With r²SCAN, we obtain for Hf2Ni3Si in P63/mmc, No. 194 a shear modulus of elasticity of 100 GPa and an elastic modulus of 255 GPa. Calculations on Fe3Al8 in C2/c, No. 15 with r²SCAN yield a shear modulus of elasticity of 93 GPa and an elastic modulus of 220 GPa. With r²SCAN, we obtain for Ba2Pt5Cu5 in Pmmm, No. 47 a shear modulus of elasticity of 56 GPa and an elastic modulus of 147 GPa. With r²SCAN, we obtain for YCu6In6 in Immm a shear modulus of elasticity of 54 GPa and an elastic modulus of 138 GPa. With r²SCAN, we obtain for FeCo5Ga2 in I4/mmm, No. 139 a shear modulus of elasticity of 92 GPa and an elastic modulus of 235 GPa. Calculations on HoMgGe in P-62m, No. 189 with r²SCAN yield a shear modulus of elasticity of 51 GPa and an elastic modulus of 125 GPa. With r2SCAN+U, we obtain for MnP2O7 in P63/m, No. 176 a shear modulus of elasticity of 59 GPa and an elastic modulus of 143 GPa. With r2SCAN+rVV10, we obtain for Sr5Bi2Te2S6 in P-3m1, No. 164 a shear modulus of elasticity of 25 GPa and an elastic modulus of 62 GPa. With r2SCAN+rVV10, we obtain for Pt(CH5N)2(C5H6ON3)2·4H2O in P-1, No. 2 a shear modulus of elasticity of 9 GPa and an elastic modulus of 24 GPa. Calculations on ScTi3N4 in Cmmm, No. 65 with LDA yield a shear modulus of elasticity of 205 GPa and an elastic modulus of 499 GPa. With r²SCAN, we obtain for LiPbI3 in P21/m, No. 11 a shear modulus of elasticity of 5 GPa and an elastic modulus of 13 GPa. With r²SCAN, we obtain for HoZrPt6 in P4/mmm, No. 123 a shear modulus of elasticity of 93 GPa and an elastic modulus of 243 GPa.